AgNiRhW (P4mm, No. 99) by PET-OMat-S (machine-learned potential) => shear modulus (Hill average) 59.62 GPa, Young's modulus (Hill average) 162.1 GPa, Poisson's ratio (Hill average) 0.359, longitudinal speed of sound in a polycrystal 4.580 km/s, transverse speed of sound in a polycrystal 2.146 km/s, elastic Debye temperature 294.7 K
GaAu2Mg (Fm-3m, No. 225) by PET-OMat-S (machine-learned potential) => shear modulus (Hill average) 9.38 GPa, Young's modulus (Hill average) 27.08 GPa, elastic constant C11 83.46 GPa, elastic constant C12 79.05 GPa, elastic constant C44 21.80 GPa, Poisson's ratio (Hill average) 0.444
Ag2HfSeO6 (Fm-3m) by PET-OMat-S+D3(BJ) (machine-learned potential) => shear modulus (Hill average) 81.59 GPa, Young's modulus (Hill average) 213.0 GPa, elastic constant C11 335.7 GPa, elastic constant C12 105.5 GPa, elastic constant C44 64.62 GPa, Poisson's ratio (Hill average) 0.305
TiCaN2O8 (C2/m, No. 12) by MACE-MPA-0 (machine-learned potential) => shear modulus (Hill average) 49.10 GPa, Young's modulus (Hill average) 126.0 GPa, Poisson's ratio (Hill average) 0.283, longitudinal speed of sound in a polycrystal 7.346 km/s, transverse speed of sound in a polycrystal 4.043 km/s, elastic Debye temperature 599.0 K
famatinite-type GaIn3As4 (I-42m, No. 121) by BEEF-vdW => shear modulus (Hill average) 26.89 GPa, Young's modulus (Hill average) 67.97 GPa, elastic constant C11 72.10 GPa, elastic constant C12 35.81 GPa, elastic constant C13 36.03 GPa, elastic constant C33 71.78 GPa
Ni2Fe (P-3m1, No. 164) by MACE-MPA-0 (machine-learned potential) => shear modulus (Hill average) 84.49 GPa, Young's modulus (Hill average) 219.6 GPa, elastic constant C11 308.1 GPa, elastic constant C12 120.0 GPa, elastic constant C13 108.3 GPa, elastic constant C33 353.6 GPa
Na2Nb2Se3S (P3m1) by MACE-MPA-0 (machine-learned potential) => shear modulus (Hill average) 43.55 GPa, Young's modulus (Hill average) 109.2 GPa, elastic constant C11 159.3 GPa, elastic constant C12 60.64 GPa, elastic constant C13 32.35 GPa, elastic constant C33 112.2 GPa
iron(III) telluride (Fe2Te3) (R-3, No. 148) by MACE-MPA-0 (machine-learned potential) => shear modulus (Hill average) 31.32 GPa, Young's modulus (Hill average) 73.15 GPa, elastic constant C11 83.26 GPa, elastic constant C12 18.31 GPa, elastic constant C13 15.93 GPa, elastic constant C33 65.67 GPa
NiPtPdMn (Pmmm, No. 47) by PET-OMat-S (machine-learned potential) => shear modulus (Hill average) 73.84 GPa, Young's modulus (Hill average) 191.1 GPa, Poisson's ratio (Hill average) 0.294, longitudinal speed of sound in a polycrystal 4.516 km/s, transverse speed of sound in a polycrystal 2.438 km/s, elastic Debye temperature 337.2 K
HfLi2K2Te4 (C2/m, No. 12) by r²SCAN => shear modulus (Hill average) 16.13 GPa, Young's modulus (Hill average) 40.13 GPa, Poisson's ratio (Hill average) 0.244, longitudinal speed of sound in a polycrystal 3.157 km/s, transverse speed of sound in a polycrystal 1.837 km/s
VKN2 (Fd-3m, No. 227) by LDA => shear modulus (Hill average) 28.86 GPa, Young's modulus (Hill average) 80.04 GPa, elastic constant C11 137.9 GPa, elastic constant C12 108.0 GPa, elastic constant C44 44.66 GPa
In4AuLiBa2 (Amm2, No. 38) by PET-OMat-S (machine-learned potential) => shear modulus (Hill average) 13.91 GPa, Young's modulus (Hill average) 36.53 GPa, Poisson's ratio (Hill average) 0.313, longitudinal speed of sound in a polycrystal 2.803 km/s, transverse speed of sound in a polycrystal 1.462 km/s, elastic Debye temperature 156.9 K